InGaBAlP4 in Pm / PBEsol / hole conductivity effective mass (directional harmonic mean) 0.252 m0 / excess enthalpy over a mechanical mixture of Amm2 InGa2AlP4 and Amm2 InB2AlP4 20.70 meV/atom
Ti3SiO8 in C222 / PBEsol (remark: doubtful) / hole conductivity effective mass (directional harmonic mean) 2.691 m0
Zr2SnPtS8 in C2/m, two-dimensional crystal, 2-layer slab / LDA / hole conductivity effective mass (directional harmonic mean) 1.454 m0
InGaAl2O6 in Cm / LDA / hole conductivity effective mass (directional harmonic mean) 2.612 m0
ZnSnO3 in C2/m / PBEsol (remark: doubtful) / hole conductivity effective mass (directional harmonic mean) 1.620 m0
BaCaRe2H18 in P-3m1 / LDA / hole conductivity effective mass (directional harmonic mean) 0.595 m0
W2MoS3Se3 in Cm, two-dimensional crystal, 2-layer slab / rev-vdW-DF2 / hole conductivity effective mass (directional harmonic mean) 1.121 m0
YGa2AlN4 in Cmm2 / BLYP / hole conductivity effective mass (directional harmonic mean) 1.520 m0
HfGe3Si4O16 in P1 / r2SCAN (remark: doubtful) / hole conductivity effective mass (directional harmonic mean) 6.085 m0
2H-MoTe2 in P63/mmc, sheet, 1 layer / rev-vdW-DF2 / hole conductivity effective mass (directional harmonic mean) 0.684 m0
Hf3S5Se in R3, two-dimensional crystal, 2-layer slab / PBE+D3(BJ) / hole conductivity effective mass (directional harmonic mean) 0.250 m0
Cs3RbPt2Cl12 in P-4m2 / r2SCAN (remark: doubtful) / hole conductivity effective mass (directional harmonic mean) 3.372 m0
Al2Ga2PAs2Sb in Cm / rev-vdW-DF2 / hole conductivity effective mass (directional harmonic mean) 0.158 m0
MgH2WO5 in P-1 / r2SCAN (remark: doubtful) / hole conductivity effective mass (directional harmonic mean) 5.896 m0
Al2B4PN5 in C222 / r2SCAN / hole conductivity effective mass (directional harmonic mean) 0.675 m0 / excess enthalpy over a mechanical mixture of I-4m2 AlB2N3 and I-4m2 AlB2P3 165.5 meV/atom
Ca3S2Se in P-6m2 / r2SCAN+rVV10 / hole conductivity effective mass (directional harmonic mean) 0.732 m0